When Ti2NbGe6 (C222) is calculated with PBEsol, the Debye temperature from elastic constants is 504.1 K.

When tetragonal Ru2NiCu (P4/mmm) is calculated with PBEsol, the Debye temperature from elastic constants is 423.3 K.

When orthorhombic Ba2PtAuAl4 (Amm2) is calculated with PBEsol, the Debye temperature from elastic constants is 242.8 K.

When monoclinic V5Au (P2/m) is calculated with PBEsol (remark: doubtful: it relaxed to a cell whose proportions differ from the given one's by over 8%), the Debye temperature from elastic constants is 402.6 K.

We ran MACE-MPA-0 (machine-learned potential) on InGa3Al2P6 (C2) and found that its Debye temperature from elastic constants is 403.8 K.

We ran HSE06 on monoclinic K3AgAu2As2 (C2/m) and found that its Debye temperature from elastic constants is 142.9 K.

When tetragonal Pd5PtAl2 (I4/mmm) is calculated with EAM (force field), the Debye temperature from elastic constants is 292.6 K.

When tetragonal Mg2Y4MnCrB2 (I4/mmm) is calculated with MACE-MPA-0 (machine-learned potential), the Debye temperature from elastic constants is 315.8 K.